r2SCAN predicts that ScMg2 [I41/amd] has a minimum scandium–magnesium bond distance d_min of 3.17 angstrom and a distance between nearest magnesium atoms of 3.18 angstrom. r2SCAN predicts that Sr3Rh4As4 [Pmmm] has a volume of 20.7 Å³/atom. r²SCAN+rVV10 gives Bi₂Pd₂Sr [P2₁/m, #11] an ε_2^inter(0.5 eV) of 74, an ε_2^inter(0.75 eV) of 48, an ε_2^inter(1 eV) of 29, an ε_2^inter(1.25 eV) of 20, an ε_2^inter(1.5 eV) of 15 and an ε_2^inter(2 eV) of 8.6. r2SCAN predicts that ZnPtCoTi [F4̄3m, #216] has a stiffness coefficient c11 of 236 GPa, a stiffness coefficient c12 of 158 GPa and a stiffness coefficient c44 of 112 GPa. HSE06 gives MgBi₂Se₄ [R3̄m, #166] a computed minimum direct band gap of 1.20 eV, a computed E_g^SOC of 0.50 eV and a computed smallest same-k valence-to-conduction gap with SOC of 0.50 eV. r²SCAN+rVV10 gives GaRb₄Br₇ [C2, #5] a computed E_g of 2.98 eV. r2SCAN predicts that Th₂CmO₆ [P3̄m1, #164] has a n(Th 6d) per atom summed over filled states of 1.3, a centre of gravity of the occupied Th 6d states with respect to the Fermi energy of -3.20 eV, a n(Th 5f) per atom summed over filled states of 0.6, a centre of gravity of the occupied Th 5f states with respect to the Fermi energy of -1.88 eV, a Cm 6d orbital occupancy per atom of 1.2 and a Cm 6d band centre vs. E_F (occupied states) of -3.11 eV. r2SCAN gives PdRhBaSb₂ [P4/nmm, #129] a Ba 5d PDOS at E_F (states/eV/Ba atom) of 0.45, a Rh 4d PDOS at E_F (states/eV/Rh atom) of 1.25, a Pd 4d PDOS at E_F (states/eV/Pd atom) of 0.22, a Sb 5s PDOS at E_F (states/eV/Sb atom) of 0.046 and a Sb 5p PDOS at E_F (states/eV/Sb atom) of 0.48.